## cyclo[CH(SiH2)CHCHCHCH] adsorbed on Si-terminated TiSi(210) (axes b < c < a)
rev-vdW-DF2 results
remark: this method missed its lab check
ΔEf (vs. SiH₄(g), CH₄(g), H₂(g)): 4.51 eV

## ZrN (zirconium nitride) in Fm3̄m, Cl hopping between interstitial positions, at rest Cl takes a site of N and pushes that atom out, at the highest saddle for diffusion in three dimensions, Cl next to 4 Zr and 4 N, host N displaced off the lattice sites
DFT (r2SCAN) results
ħω of Cl (softer of two modes perpendicular to the path, fixed host): 60 meV
higher Cl vibrational frequency ħω normal to the jump path in a rigid host lattice: 60 meV

## gaseous Pt(OAc)2, name: bis(acetato)platinum
ωB97M-V//ωB97X-D3(BJ) results
remark: not checked against measurements; spin-contaminated
vertical detachment energy (VDE) of the anion: 3.39 eV

## shorted MIM capacitor with a wurtzite Al₀.₆₇Sc₀.₃₃N(0001) dielectric and Pt(111) electrodes, 8 cation planes thick, ordered alloy with zigzag chains of the rarer cation, fcc Pt strained to fit the film, abrupt single-domain model, with 1/3 N removed and 1/3 O added for each outermost cation at its top interface
PBEsol on r2SCAN+rVV10 geometries results
remark: not checked against measurements
Δ[(φn,top + φn,bottom)/2] between polarization states (up − down): -0.44 eV
energy difference between polarization states (up minus down): -0.04 J/m2

## monoclinic HfO2 in P21/c, interstitial C, net spin 1 μB at charge +3 and 0 μB at charge +2, in a metastable form at charge +2
HISS results
remark: one charge is never the lowest (negative U); such values missed their lab check
vertical luminescence energy for conduction-band electron capture, initial defect charge +3: 1.56 eV
vertical absorption energy for exciting an electron from the defect at charge +2 to the conduction band: 5.61 eV

## H interstitial near the m-HfO₂(001)/a-SiO₂ interface, 0.6 Å into the monoclinic HfO2 from interface 2, bonded to 1 O at charge +2, bonded to 1 Hf + 1 Si at charge -1
TASK results
remark: one site in one model; its depth differs with its charge; the same calculation in HSE06 missed its lab check
defect level (+1/-1) measured from the valence band edge of monoclinic HfO₂: 3.52 eV

## free-standing ZrO₂ slab (parent phase: monoclinic P21/c, orientation: (001), cation layers: 2), with 2 H2O taken up on each face per 27 Å² cell
r2SCAN+rVV10 results
remark: the same calculation in HSE06 missed its lab check; sensitive to the arrangement of H; the k-mesh can miss a band edge
E_vac − E_VBM(bulk) averaged over both surfaces: 6.38 eV

## Pca2₁ ZrO₂ with 6.25% Ce on the cation sites, (001) film at +1% biaxial strain, one quasi-random Zr30Ce2O64 cell, single domain, axis 1 the long one and 3 along the polarization as counted from fluorite
DFT (r2SCAN) results
remark: not checked against measurements
elastic stiffness C11: 281 GPa
elastic stiffness C22: 367 GPa
elastic stiffness C33: 358 GPa
elastic stiffness C23: 118 GPa
elastic stiffness C13: 83 GPa
elastic stiffness C12: 100 GPa